Calculated properties

According to B3LYP-D4/C-PCM, the third transition state in the aqueous cleavage of the Si-O bond of Si(OSiH3)3-OSiH3 (a cluster model of SiO2) by two HF (3 further explicit waters, etchant at 1 mol/L, its parts already together, associative path; at this point: Si-O breaks) has a Si-O distance (bond to the leaving group) of 2.178 Å and a magnitude of the imaginary frequency of 77 cm-1.
According to ωB97M-V/SMD//B3LYP-D4, the second intermediate in the aqueous cleavage of the Si-H bond of Si(OSiH3)(SiH3)2-H (a cluster model of silicon's native oxide) by OH⁻ with N(CH3)4⁺ (3 further explicit waters, etchant at 1 mol/L, its parts already together, associative path; at this point: with the bond broken and a new group on the center) has an intrinsic atomic orbital charge on the central Si of 1.06 e and an intrinsic atomic orbital charge on the leaving H of -0.48 e.
According to r²SCAN on HSE06 geometries, a phosphorus–titanium defect pair (P_Si–Ti_Hf) in zircon-type hafnium orthosilicate (charge -3, spin 1, about C1 symmetry, nucleus: Ti with 7 O at 2.10 to 2.44 Å, part of the defect and with the most spin) has a net spin on the atom (in its Voronoi cell) of 1.677 electrons.
According to transition-state theory on HSE06//r²SCAN+rVV10 with r²SCAN+rVV10's prefactor, a single Nb adatom on 1L-MoTe₂ (remark: the same calculation in r2SCAN+rVV10 missed its lab check on barriers; the adatom is metastable, as it's lower once it enters or rearranges the surface) has a rate per path of hopping in the easiest direction (25 °C) of 15000 s⁻¹, a rate per path of hopping in the easiest direction (100 °C) of 820000 s⁻¹, a rate per path of hopping in the easiest direction (250 °C) of 8e+07 s⁻¹ and a rate per path of hopping in the easiest direction (400 °C) of 1e+09 s⁻¹.
According to r²SCAN ΔSCF on r²SCAN+rVV10 geometries, a surface Al atom (bonded to 9 Al, and to O of the adsorbate; level with the adsorbate-free surface's top heavy atom; one of 2 alike) beside reacted NO (split into N (on Al) and O (on Al)) on clean Al(111) surface (θ = 0.91 nm⁻²) (remark: its lab check passed, but had no case like this; other products may be lower) has a core-level Al 2p3/2 binding energy (from the Fermi level, calibrated to one measured line) of 73.06 eV, a core-level Al 2p3/2 binding-energy shift (relative to the substrate's own line) of 0.41 eV, an initial-state part of the Al 2p3/2 shift (relative to the substrate's own line) of 0.32 eV and a final-state (screening) part of the Al 2p3/2 shift (relative to the substrate's own line) of 0.09 eV.
According to HISS + transition-state theory with r²SCAN prefactors, interstitial H in amorphous In-Si-Zn oxide (In:Si:Zn = 3:1:2) (145-atom sample no. 1) (remark: a learned potential made the glass; the activation energy is too high, to judge by measurements on In-Ga-Zn oxides) has a log10 of the defect's diffusivity in cm²/s (charge +1, at 100 °C) of -19.3, a log10 of the defect's diffusivity in cm²/s (charge +1, at 200 °C) of -15.4, a log10 of the defect's diffusivity in cm²/s (charge +1, at 300 °C) of -12.9 and a log10 of the defect's diffusivity in cm²/s (charge +1, at 400 °C) of -11.1.
According to DFT-r2SCAN, an O atom (bonded to 2 Ga and 1 Zn; 3.37 Å from the defect) at interstitial H (charge -1; as a hydroxyl; nearest metals Ga at 2.4 Å, Ga at 2.5 Å, Zn at 2.8 Å, Ga at 2.9 Å and Ga at 3.0 Å) in amorphous Ga-Zn oxide (Ga:Zn = 5:1) (remark: not checked against measurements; a learned potential made the glass; metals trap two of the electrons; includes a lasting rearrangement of the glass; without the cell's charged background, about 0.2 eV higher per unit of positive charge; with the core hole its sign may differ) has an initial-state O 1s binding-energy shift (relative to its element's mean in the defect-free film) of 0.06 eV and an initial-state O 1s binding-energy shift (relative to the same atom without the defect) of -0.27 eV.
At the RPBE//rev-vdW-DF2 level, the reaction CHCHCH* → CHCHC* + H* on Rh(100) (remark: not checked against measurements) shows a reaction energy (each species adsorbed separately) of 0.33 eV.
At the binary-encounter-Bethe (BEB) theory on G0W0 levels//ωB97X-D3(BJ) level, gaseous Rh(OH)2 (name: dihydroxorhodium) (remark: not checked against measurements) shows a peak total electron-impact ionization cross section of 10.5 Å² and an electron energy at the peak of the ionization cross section of 85 eV.
At the rev-vdW-DF2 level, the band of the bend of SiH bonded to three Si (2 modes per cell) at the reacting site before the step Cl* + H* → HCl(g) (at two top atoms that face each other across a trough (Ge-Cl and Ge-H)) on Si(110) surface with all other sites capped by H (cell area 1.3 nm²) (remark: not checked against measurements) shows an infrared intensity (per cell, field normal to the surface) of 1.4 km/mol.
According to r²SCAN+rVV10, the band of the Si-O stretch of OH bonded to Si (mixed with the bend of OH bonded to Si; motion of the slab's own bonds; the lower in wavenumber of 2 such; 2 modes per cell) at the reacting site after the step O-H* + MoOCl4 → O-MoOCl3* + HCl on hydroxylated (101) face of α-cristobalite SiO₂ with 4.9 OH nm⁻² present as single silanols (cell area 1.6 nm²) (remark: the product may have lower forms) has a mean length of the stretching bonds of 1.632 Å and a Cartesian force constant between the bond's two atoms (along the bond) of 25.7 eV/Å².
At the r²SCAN+rVV10 level, polar orthorhombic (Pca21) Hf0.5Zr0.5O2 with Sr on 6.25% of the cation sites and compensating vacancies on 3.12% of the O sites ((001) film at +2% biaxial strain, one quasi-random Hf15Zr15Sr2O62 cell) shows a volume per cation site of 34.98 Å³, a mean polar displacement of the anions from their fluorite sites of 0.253 Å and a mean in-plane stress (positive if tensile) of 7.5 GPa.
At the harmonic transition-state theory on rev-vdW-DF2 level, the reaction C2* → 2 C* on Mo/Si-terminated tetragonal MoSi2(110) (remark: this method missed its lab check on barriers; a much lower path may exist) shows a log10 of the forward rate constant in s⁻¹ (200 °C) of -9.7, a log10 of the forward rate constant in s⁻¹ (300 °C) of -5.7, a log10 of the forward rate constant in s⁻¹ (400 °C) of -2.9 and a log10 of the backward rate constant in s⁻¹ (300 °C, per site at unit coverages) of -8.6.
At the r²SCAN with HSE06 band edges level, a phosphorus substitutional on oxygen in monoclinic hafnia (at the 4e position, surrounded by 3 hafnium and 1 oxygen atoms averaging 2.19 Å away) (remark: a charge may not be stable; the host's gap may be too narrow; the carriers probably lie mostly on the host's atoms; this method missed its lab check) shows a transition level above valence band (-1/-3) of 5.64 eV and a transition level below conduction band (-1/-3) of 0.04 eV.
According to DD-r²SCAN, Co on Y's site in cubic Y2O3 (space group Ia-3) (on the Y site with 6 O neighbours at a mean 2.28 Å, net spin 5 μB at charge +3 and 6 μB at charge +2) (remark: the same atoms are lower as another defect; may be a broken-symmetry spin state; the spin is unsure; a lower electronic state was found; such values missed their lab check) has a relaxation energy (charge +3, from the geometry of charge +2) of 1.32 eV, a Huang Rhys factor (charge +3, from the geometry of charge +2) of 35, an effective phonon energy (charge +3, along the +3/+2 configuration coordinate) of 32 meV, a relaxation energy (charge +2, from the geometry of charge +3) of 1.39 eV, a Huang Rhys factor (charge +2, from the geometry of charge +3) of 36 and an effective phonon energy (charge +2, along the +3/+2 configuration coordinate) of 34 meV.
According to PBEsol on HSE06 geometries, Al on Si's site next to B on C's site in 3C-SiC (space group F-43m) (3C polytype, charge -1, spin 1/2, about C3v symmetry, nucleus: Si with 4 C at 1.86 to 1.90 Å, 4.89 Å from the atom with the most spin, mean of 3 alike) has a net spin on the atom (in its Voronoi cell) of 0.008 electrons.
At the r²SCAN+rVV10 level, a bilayer of WSiGeN4 (N-Ge-N-W-N-Si-N from the bottom) on MoSi2N4 sliding from AbBcBbA BcCaCcB to AbBcBbA CaAbAaC stacking (bottom-up stacking notation, uppercase anions, strained into a commensurate 1×1 cell) (remark: not checked against measurements) shows a lattice constant of 2.917 Å, a biaxial strain of the MoSi2N4 layer of 0.9 %, a biaxial strain of the WSiGeN4 (N-Ge-N-W-N-Si-N from the bottom) layer of -0.94 %, a magnitude of the electrostatic potential step across a lone WSiGeN4 layer on this lattice of 0.557 V, a change in the electrostatic potential step (vacuum above minus below) of -222.1 mV and a switchable 2D polarization (half the magnitude of the change in the vertical dipole per area) of 0.983 pC/m.
According to DFT-PBEsol, the band of the symmetric N-C stretch of CH3 bonded to N (mixed with the bend of OH bonded to two Al; rock of CH3 bonded to N; one mode per cell) at the reacting site after the step O-H* + SiMe2(NMe2)2 → O-SiMe2(NMe2)* + HNMe2 on hydroxylated α-Al₂O₃(0001) (15.3 bridging OH/nm²) (cell area 1.4 nm²) (remark: the product may have lower forms) has a mean length of the stretching bonds of 1.453 Å.
At the DFT-r2SCAN level, interstitial O in hexagonal La2O3 (space group P-3m1) (net spin 0 μB at charge +2 and 1 μB at charge +1, in a metastable form at charge +1) (remark: one charge is never the lowest (negative U); one vibration describes it poorly; the host also self-traps holes; from an extrapolated curve; such barriers missed their lab check, and real ones can be far lower) shows a Marcus capture barrier (hole capture at charge +1) of 0.72 eV.
At the PBEsol on HSE06 geometries level, a beryllium–vacancy defect pair (Be_C–V_C) in diamond (carbon) (charge -3, spin 1/2, about Cs symmetry, nucleus: Be with 3 C at 1.78 to 1.82 Å, part of the defect, 2.2 Å from the atom with the most spin) (remark: not a gapped ground state in this method) shows an isotropic ⁹Be hyperfine coupling a of 3.80 MHz, an axial ⁹Be hyperfine coupling b (A∥ = a + 2b) of 0.48 MHz, a quadrupole coupling eQVzz/h of ⁹Be of 0.39 MHz and a net spin on the atom (in its Voronoi cell) of 0.011 electrons.
At the r²SCAN+rVV10 level, Sr-doped polar orthorhombic ZrO₂ (Pca2₁) with Sr on 6.25% of cation sites and charge-compensating vacancies on 3.12% of O sites (ε = -2% (biaxial), (111) film, Zr₃₀Sr₂O₆₂ SQS supercell, uniform P reversal, oxygen moving across the cation planes via a Pbcm structure) shows a volume per cation site (at the transition state) of 33.29 Å³ and a calculated band gap (at the transition state) of 3.81 eV.
According to r²SCAN+rVV10//rev-vdW-DF2, the reaction Ru(dmbd)(CO)3* → Ru(CH3C(CH2)C(CH2)CH2)(CO)3* + H* on Ru(10-15) precovered with 5.9 O per nm² (1.69 nm² cell, dmbd: 2,3-dimethylbutadiene) (remark: the same calculation in rev-vdW-DF2 missed its lab check on clean surfaces' barriers; the barrier may be too high, as the path starts above the reactants' lowest state; the layer rearranges into a higher form than its reference, and a lower one may exist; the search may have missed a lower arrangement of the layer; the clean surface was searched harder than the layer; it binds differently on the clean surface) has an energy of the transition state less that on the clean surface, both relative to the gas of 2.59 eV.
According to DFT-HSE06, an O vacancy near the interface of nitrided SiO2 on 4H-SiC(11-20) (2.0 Å into the amorphous SiO2 from interface 1, at a site bonded to 2 Si, Fermi level at the VBM of 4H-SiC, against O2 molecules) (remark: one site in one model; not checked against measurements) has a formation energy (charge +2) of 5.63 eV, a formation energy (charge +1) of 6.23 eV and a formation energy (charge 0) of 5.38 eV.
At the DFT-HSE06 level, interstitial O close to the interface of Al₂O₃ on the Ga-terminated (001) surface of GaAs (8.1 Å into the GaAs from interface 2, the lower cation-terminated (001) face of GaAs against Al2O3, bonded to 1 As + 1 Ga at charge 0, bonded to 4 Ga at charge -2) (remark: one site in one model; a metastable level; this method missed its lab check) shows a vertical level above valence band of GaAs (charge -1 to -2) of 0.43 eV, a relaxation energy after the vertical transition (charge -1 to -2) of 0.23 eV and a mass-weighted displacement ΔQ between the charge states (-1/-2) of 2.5 amu^½ Å.
At the DFT-r2SCAN level, Mn on Ge's site in rutile GeO2 (space group P42/mnm) shows a unpaired electrons (charge 0) of 3 and a local moment on the Mn atom (charge 0, in its PAW sphere) of 2.80 μB.
At the transition-state theory on r²SCAN-D4//PBE0-D3(BJ) with Lindemann falloff level, the gas-phase reaction Ni(CH2CHCH2)Cp → NiHCp + CH2CCH2 (remark: the same calculation in ωB97M-V missed its lab check on main-group rates; the saddle lies below the separated products; a bond opens before this saddle, over an unknown barrier; the products need a change of spin) shows a log10 of an upper bound on the rate constant in s⁻¹ (300 °C, in 100 Pa of N2) of -6.1.
At the rev-vdW-DF2 level, an ordered monolayer of the thiol C6H6S (R-SH → RS* + ½ H2, R = phenyl) on bare Ni(111) surface (packing density 3.85 molecules/nm², 2 per supercell) (remark: this kind of calculation missed its lab check; such tilts were far too large; a ring has leant over, and binds through its carbons) shows a mean tilt of the tails from the surface normal of 48 degrees.
According to ωB97X-D3(BJ), the reactant complex of the gas-phase ligand exchange Co(tmeda)Cl2 + SiH2I2 → Co(tmeda)ClI + SiH2ClI (quartet; tmeda: tetramethylethylenediamine) has a Co-Cl distance (bond that the reaction breaks) of 2.23 Å, a Co-Cl Mayer bond order (bond that the reaction breaks) of 0.78, a Si-I distance (bond that the reaction breaks) of 2.42 Å, a Si-I Mayer bond order (bond that the reaction breaks) of 1.10, a Co-I distance (bond that the reaction forms) of 3.75 Å and a Co-I Mayer bond order (bond that the reaction forms) of 0.05.
According to HISS, a molybdenum substitutional on tin in cassiterite (stannic oxide) (spin magnetic moments of 1 and 2 μB in charge states +1 and 0, respectively) (remark: such barriers missed their lab check, and real ones can be far lower) has a classical capture barrier from the configuration-coordinate curves (electron capture at charge +1) of 0.01 eV, a Marcus capture barrier (electron capture at charge +1) of 0.01 eV, a classical capture barrier from the configuration-coordinate curves (hole capture at charge 0) of 1.09 eV and a Marcus capture barrier (hole capture at charge 0) of 1.07 eV.
According to a mean-field microkinetic model on r²SCAN+rVV10//rev-vdW-DF2 (worse than guessing on published processes), sequential thermal exposure of Ni/Si-terminated NiSi(010) (axes b < a < c) to Ni(allyl)Cp and then SiH₂I₂ for NiSi ALD (doses: 10 Pa for 2 s then 100 Pa for 10 s, with 5 s purges) (remark: this model missed its lab check; growth from the precursor alone may be false; the precursor already loosens a ligand as it lands; the model has no sink for the precursor's carbon, so any that stays limits growth; some by-products' volatility is assumed; saturation is unsure, as dense layers rebuild the surface; self-limited growth, off the film's composition, with solid SiC favoured) has a net Ni growth per cycle (300 °C) of 0.21 atoms/nm² and a net Si growth per cycle (300 °C) of 0.43 atoms/nm².
According to DFT-r2SCAN, P diffusion along the coincidence interface of Mo(001) with TiN(001) (8:9 surface unit cells, twist angle 45°, in-plane strain in TiN of -0.7% and -0.7%) (remark: this method missed its lab check; an idealized interface) has a segregation energy from its most stable site in bulk Mo (negative if bound) of -2.61 eV.
At the transition-state theory on PBE0-D3(BJ) on r²SCAN+rVV10 geometries level, one N2 molecule in InGaZnO₄ in the amorphous state (remark: not checked against measurements; a learned potential made the glass; uncertain by an order of magnitude or more; a real film may be far more permeable; in some cells the gas reacts beyond the saddle, or the gas is partly an ion, which semilocal DFT favours, or a lower path may be missing, or what the saddle joins is unconfirmed, or the barrier is only a lower bound for its path, or one of the path's saddles is unconfirmed, so the barrier may be too low) shows a log10 of the permeability in mol/(m s Pa) (dilute gas, 25 °C, median over 5 cells) of -86.5, a log10 of the permeability in mol/(m s Pa) (dilute gas, 200 °C, median over 5 cells) of -60.4 and a log10 of the permeability in mol/(m s Pa) (dilute gas, 400 °C, median over 5 cells) of -47.2.